PBEsol on HSE06 geometries predicts that Li on Ga's site next to P on N's site in wurtzite GaN [P63mc] (charge +1, spin 1/2, about C1 symmetry, nucleus: Ga with 3 N at 1.88 to 1.90 Å, 2.94 Å from the atom with the most spin) (remark: this charge is never the stable one; the isotropic part lacks core polarization) has an isotropic ⁶⁹Ga hyperfine coupling a of 25.0 MHz and an axial ⁶⁹Ga hyperfine coupling b (A∥ = a + 2b) of 8.75 MHz.